Simulation summary

Compound & System & Method & Remark & Result \\
\hline
amorphous InGaO_x (In/Ga = 3/1) & In atom (bonded to 6 O at 2.08 to 2.48 Å), quenched structure 7, no defects & HSE06 on r2SCAN geometries & such values missed their lab check, which had only other elements; a learned potential made the glass & C_Q (e²qQ/h) of ¹¹⁵In 282 MHz \\
amorphous In-Ga-Zn oxide (In:Ga:Zn = 5:1:6) & In atom (bonded to 5 O; to 6 O without the defect; 3.91 Å from the defect) at interstitial H (charge -1; as a hydroxyl; nearest metals Zn at 2.3 Å, Zn at 2.4 Å, Zn at 2.5 Å, In at 2.5 Å and Zn at 2.8 Å) & LAK on r2SCAN geometries & such values missed their lab check, which had only other elements; a learned potential made the glass; it may ionize in a larger cell; metals trap two of the electrons, and in HSE06 such forms are almost never as stable as charge +1; the sign means little, as η is near 1 & C_Q (e²qQ/h) of ¹¹⁵In 150 MHz \\
amorphous In-Zn oxide (In:Zn = 1:1) & In atom (bonded to 5 O; to 6 O without the defect; 2.85 Å from the defect) at an O vacancy holding two H (charge 0; as two H on metals; the missing O was bonded to 3 In and 1 Zn; nearest metals Zn at 1.9 Å, In at 2.1 Å, In at 2.2 Å, In at 2.8 Å and In at 3.0 Å) & DFT-r2SCAN & such values missed their lab check, which had only other elements; a learned potential made the glass & C_Q (e²qQ/h) of ¹¹⁵In 141 MHz; EFG asymmetry parameter η 0.12 \\
amorphous phase of In-Ga-Zn-O with 3:2:1 cation stoichiometry & In atom (bonded to 5 O; 3.21 Å from the defect) at an O vacancy holding one H (charge +1; as H on metal; the missing O was bonded to 3 In; nearest metals In at 2.0 Å, In at 2.5 Å, In at 3.2 Å, In at 3.3 Å and Ga at 3.5 Å) & DFT-r2SCAN & such values missed their lab check, which had only other elements; a learned potential made the glass & C_Q (e²qQ/h) of ¹¹⁵In 428 MHz; EFG asymmetry parameter η 0.36 \\
amorphous In-Ga oxide (In:Ga = 1:2) & In atom (bonded to 6 O at 2.10 to 2.50 Å), defect-free, quenched sample 6 & HSE06 on r2SCAN geometries & such values missed their lab check, which had only other elements; a learned potential made the glass & C_Q (e²qQ/h) of ¹¹⁵In 183 MHz \\
amorphous InZnO_x (In/Zn = 1/5) & In atom (bonded to 5 O; 3.68 Å from the defect) at an O vacancy holding one H (charge +1; as H on metal; the missing O was bonded to 4 Zn; nearest metals Zn at 1.9 Å, Zn at 2.0 Å, Zn at 2.1 Å, Zn at 3.1 Å and Zn at 3.1 Å) & HSE06 on r2SCAN geometries & such values missed their lab check, which had only other elements; a learned potential made the glass & C_Q (e²qQ/h) of ¹¹⁵In -202 MHz \\
amorphous In-Zn oxide (In:Zn = 1:3) & In atom (bonded to 6 O; to 5 O without the defect; 3.59 Å from the defect) at an O vacancy holding one H (charge -1; as H on metal; the missing O was bonded to 3 In and 1 Zn; nearest metals In at 1.6 Å, In at 2.0 Å, Zn at 2.3 Å, In at 2.7 Å and In at 3.6 Å) & LAK on r2SCAN geometries & such values missed their lab check, which had only other elements; a learned potential made the glass; it may ionize in a larger cell; metals trap two of the electrons, and in HSE06 such forms are almost never as stable as charge +1; the sign means little, as η is near 1 & C_Q (e²qQ/h) of ¹¹⁵In -219 MHz \\
amorphous In-Ga-Zn oxide (In:Ga:Zn = 3:1:1) & In atom (bonded to 6 O; to 5 O without the defect; 3.85 Å from the defect) at an O vacancy (charge 0; the missing O was bonded to 2 In and 2 Zn; nearest metals In at 1.6 Å, In at 1.8 Å, Zn at 2.3 Å, Zn at 2.5 Å and Zn at 3.2 Å) & DFT-r2SCAN & such values missed their lab check, which had only other elements; a learned potential made the glass; includes a lasting rearrangement of the glass & C_Q (e²qQ/h) of ¹¹⁵In 287 MHz; EFG asymmetry parameter η 0.47 \\
amorphous In-Ga-Zn oxide (In:Ga:Zn = 4:1:1) & In atom (bonded to 6 O at 2.06 to 2.24 Å), defect-free, quenched sample 6 & DFT-r2SCAN & such values missed their lab check, which had only other elements; a learned potential made the glass & C_Q (e²qQ/h) of ¹¹⁵In -185 MHz; EFG asymmetry parameter η 0.33 \\
amorphous InGaZnO4 (cooled at 3 K/ps) & In atom (bonded to 5 O at 2.10 to 2.20 Å), defect-free, quenched sample 6 & DFT-r2SCAN & such values missed their lab check, which had only other elements; a learned potential made the glass & C_Q (e²qQ/h) of ¹¹⁵In 163 MHz; EFG asymmetry parameter η 0.69 \\
amorphous InGaO_x (In/Ga = 1/1) & In atom (neighbours O at 2.04, 2.12, 2.22 and 2.24 Å; H at 1.81 Å; nearest metal In at 3.24 Å; 1.81 Å from the defect) at interstitial H (charge -1; as H on metal; nearest metals In at 1.8 Å, In at 2.2 Å, In at 2.5 Å, Ga at 3.0 Å and Ga at 3.2 Å) & HSE06 on r2SCAN geometries & such values missed their lab check, which had only other elements; a learned potential made the glass; usually not the lowest form at this charge & C_Q (e²qQ/h) of ¹¹⁵In -251 MHz; EFG asymmetry parameter η 0.40 \\
amorphous phase of In-Ga-Zn-O with 2:1:3 cation stoichiometry & In atom (bonded to 5 O; 2.69 Å from the defect) at interstitial H (charge +1; as a hydroxyl; nearest metals Zn at 2.4 Å, In at 2.7 Å, In at 2.7 Å, Zn at 2.9 Å and Zn at 3.0 Å) & DFT-r2SCAN & such values missed their lab check, which had only other elements; a learned potential made the glass & C_Q (e²qQ/h) of ¹¹⁵In -193 MHz; EFG asymmetry parameter η 0.74 \\
am-In2O3 & In atom (bonded to 5 O at 2.02 to 2.38 Å), quenched structure 7, no defects & DFT-r2SCAN & such values missed their lab check, which had only other elements; a learned potential made the glass & C_Q (e²qQ/h) of ¹¹⁵In 327 MHz; EFG asymmetry parameter η 0.75 \\
amorphous phase of In-Ga-Zn-O with 1:2:1 cation stoichiometry & In atom (bonded to 5 O; 3.93 Å from the defect) at interstitial H (charge +1; as a hydroxyl; nearest metals Ga at 2.5 Å, Ga at 2.5 Å, Zn at 2.9 Å, In at 3.0 Å and In at 3.9 Å) & LAK on r2SCAN geometries & such values missed their lab check, which had only other elements; a learned potential made the glass; the sign means little, as η is near 1 & C_Q (e²qQ/h) of ¹¹⁵In -146 MHz \\
amorphous InGaO_x (In/Ga = 1/5) & In atom (bonded to 4 O at 2.01 to 2.07 Å), quenched structure 7, no defects & DFT-r2SCAN & such values missed their lab check, which had only other elements; a learned potential made the glass; the sign means little, as η is near 1 & C_Q (e²qQ/h) of ¹¹⁵In 302 MHz; EFG asymmetry parameter η 1 \\
amorphous In-Ga-Zn oxide (In:Ga:Zn = 10:1:1) & In atom (with a share of the trapped electrons; neighbours O at 2.14, 2.15, 2.17 and 2.30 Å; nearest metal In at 3.00 Å; 1.72 Å from the defect) at an O vacancy (charge 0; the missing O was bonded to 4 In; nearest metals In at 1.7 Å, In at 2.0 Å, In at 2.5 Å, In at 2.9 Å and Zn at 3.7 Å) & DFT-r2SCAN & such values missed their lab check, which had only other elements; a learned potential made the glass & C_Q (e²qQ/h) of ¹¹⁵In 132 MHz; EFG asymmetry parameter η 0.68 \\
amorphous phase of In-Ga-Zn-O with 2:3:1 cation stoichiometry & In atom (bonded to 5 O; to 6 O without the defect; 2.45 Å from the defect) at an O vacancy holding one H (charge -1; as H on metal; the missing O was bonded to 1 In, 1 Ga and 2 Zn; nearest metals Zn at 1.8 Å, Zn at 1.9 Å, Ga at 2.1 Å, In at 2.4 Å and In at 3.4 Å) & LAK on r2SCAN geometries & such values missed their lab check, which had only other elements; a learned potential made the glass; metals trap two of the electrons, and in HSE06 such forms are almost never as stable as charge +1 & C_Q (e²qQ/h) of ¹¹⁵In -346 MHz \\
amorphous In-Ga-Zn oxide (In:Ga:Zn = 1:4:1) & In atom (bonded to 5 O; 3.46 Å from the defect) at interstitial H (charge -1; as H on metal; nearest metals Ga at 1.6 Å, Zn at 2.7 Å, Ga at 3.1 Å, Ga at 3.2 Å and Zn at 3.3 Å) & LAK on r2SCAN geometries & such values missed their lab check, which had only other elements; a learned potential made the glass; usually not the lowest form at this charge & C_Q (e²qQ/h) of ¹¹⁵In -250 MHz \\
amorphous InGaO_x (In/Ga = 2/1) & In atom (neighbours O at 2.06, 2.11, 2.15, 2.37 and 2.57 Å; H at 1.85 Å; nearest metal Ga at 3.28 Å; 1.85 Å from the defect) at interstitial H (charge -1; as H on metal; nearest metals In at 1.9 Å, In at 1.9 Å, Ga at 2.6 Å, In at 3.2 Å and Ga at 3.3 Å) & HSE06 on r2SCAN geometries & such values missed their lab check, which had only other elements; a learned potential made the glass; usually not the lowest form at this charge; includes a lasting rearrangement of the glass & C_Q (e²qQ/h) of ¹¹⁵In 294 MHz; EFG asymmetry parameter η 0.75 \\
amorphous phase of In-Ga-Zn-O with 1:1:2 cation stoichiometry & In atom (bonded to 5 O; 2.74 Å from the defect) at an O vacancy (charge 0; the missing O was bonded to 1 In and 2 Zn; nearest metals Zn at 1.9 Å, Zn at 2.0 Å, Ga at 2.7 Å, In at 2.7 Å and Zn at 3.5 Å) & HSE06 on r2SCAN geometries & such values missed their lab check, which had only other elements; a learned potential made the glass & C_Q (e²qQ/h) of ¹¹⁵In 301 MHz \\
amorphous InZnO_x (In/Zn = 5/1) & In atom (bonded to 5 O at 2.07 to 2.23 Å), quenched structure 5, no defects & HSE06 on r2SCAN geometries & such values missed their lab check, which had only other elements; a learned potential made the glass & C_Q (e²qQ/h) of ¹¹⁵In -158 MHz \\
amorphous In-Ga-Zn oxide (In:Ga:Zn = 1:3:2) & In atom (bonded to 6 O; 3.89 Å from the defect) at an O vacancy holding one H (charge -1; as H on metal; the missing O was bonded to 2 Ga and 2 Zn; nearest metals Ga at 1.8 Å, Zn at 2.2 Å, Ga at 2.4 Å, Zn at 3.3 Å and Ga at 3.6 Å) & LAK on r2SCAN geometries & such values missed their lab check, which had only other elements; a learned potential made the glass; metals trap two of the electrons, and in HSE06 such forms are almost never as stable as charge +1 & C_Q (e²qQ/h) of ¹¹⁵In 222 MHz \\
amorphous InZnO_x (In/Zn = 1/2) & In atom (bonded to 6 O at 2.08 to 2.31 Å), quenched structure 6, no defects & HSE06 on r2SCAN geometries & such values missed their lab check, which had only other elements; a learned potential made the glass & C_Q (e²qQ/h) of ¹¹⁵In -209 MHz \\
amorphous phase of In-Ga-Zn-O with 3:1:2 cation stoichiometry & In atom (bonded to 6 O; 3.68 Å from the defect) at interstitial H (charge -1; as a hydroxyl; nearest metals Ga at 2.3 Å, Zn at 2.6 Å, In at 2.7 Å, Ga at 2.8 Å and In at 2.8 Å) & LAK on r2SCAN geometries & such values missed their lab check, which had only other elements; a learned potential made the glass; it may ionize in a larger cell; metals trap two of the electrons, and in HSE06 such forms are almost never as stable as charge +1; the sign means little, as η is near 1 & C_Q (e²qQ/h) of ¹¹⁵In 175 MHz \\